At the GGA-PBEsol level, ZrTaSiGe (#25) shows a calculated energy gap of 0.00 eV.

According to PET-OMat-S (machine-learned potential), MgAl2S2Se2 (C2) (remark: without LO-TO splitting) has an ω_max(Γ) of 420 1/cm.

According to GLLB-SC, Ge₂NBr (#31) (on the lattice of Ge2NCl) has a hole effective mass (harmonic mean over directions) of 0.677 m0.

At the GGA-PBEsol level, GaAlNP (Pmm2) (+0.75% uniaxial strain along [100]) (remark: doubtful) shows a density of states within about 0.2 eV of the Fermi energy of 0.042 states/eV per atom.

At the LDA level, YSc₂Al₃N₆ (#12) (-1% biaxial strain in the (001) plane) shows a hole effective mass (harmonic mean over directions) of 0.458 m0.

According to SevenNet-0 (machine-learned potential), ScGaAl₄N₆ (#156) has a minimum optical phonon frequency ω_min at the Γ point (imaginary modes negative) of 79.27 1/cm.

At the HSE06@PBE level, LiAuO (#70) (-2.25% uniaxial strain along [100]) shows a calculated minimum direct band gap of 1.438 eV.

According to GGA-PBE, Mg₂ZnO₃ (#187) (-1.2% uniaxial strain along [1-100]) has a mean strain normal to the load axis of 0.454 %.

According to GFN1-xTB (tight binding), TiMoS4 (P-6m2) (+3% biaxial strain in the (0001) plane) (remark: doubtful: it relaxed to a cell whose proportions differ from the given one's by over 8%) has a calculated energy gap of 0.07 eV.

According to GGA-PBEsol, HfTa₄C₅ (#166) has a cell parameter a of 3.162 Å, a unit-cell edge length c of 38.69 Å, a density ρ of 14.31 g cm⁻³ and a mean NN distance of 2.227 Å.

According to SevenNet-l3i5 (machine-learned potential), VTiSi (#216) (remark: without LO-TO splitting) has an ω_max(Γ) of 289 1/cm.

According to GFN1-xTB (tight binding), LiPt7 (Fm-3m) (-0.8% uniaxial strain along [110]) has a strain energy E_s of 0.344 meV/atom and a stress along the uniaxial loading direction (positive for tension) of -1.025 GPa.

According to r²SCAN, MgLaScO₄ (#107) has a formation energy of -3.30 eV per atom.

At the GGA-PBEsol level, LaRu₃SiSb (#187) shows a calculated energy gap of 0.00 eV.

According to PET-OMat-S+D3(BJ) (machine-learned potential), YScAlN₃ (#156) has a minimum optical phonon frequency ω_min at the Γ point (imaginary modes negative) of 147.0 1/cm.

At the PET-OMat-S+D3(BJ) (machine-learned potential) level, Hf2ZrSe6 (P-3m1) (+2.4% biaxial strain in the (0001) plane, other dimensions held) shows a strain energy E_s of 12.06 meV/atom and a mean in-plane stress σ_∥ (positive = tensile) of 3.149 GPa.